First-principles data

- ferroelectric orthorhombic hafnium oxide, point defect In(Hf), charge +1, spin 1, about C1 symmetry, nucleus: In with 7 O at 2.06 to 2.44 Å, part of the defect, 2.33 Å from the atom with the most spin: PBEsol on HSE06 geometries (remark: a lower, rearranged state exists; the electron may be partly the host's own) quadrupolar coupling constant CQ of ¹¹⁵In -158 MHz, integrated spin magnetization in the atom's Voronoi volume 0.001 electrons
- bixbyite In2O3 in Ia-3, Hf on In's site next to Mg on In's site, charge +1, spin 1/2, on the In site with 6 O at a mean 2.18 Å and the In site with 6 O at a mean 2.19 Å, about C1 symmetry, nucleus: In with 6 O at 2.12 to 2.32 Å, 4.82 Å from the atom with the most spin: DD-PBE0 on HSE06 geometries quadrupolar coupling constant CQ of ¹¹⁵In -93.0 MHz, integrated spin magnetization in the atom's Voronoi volume 0.000 electrons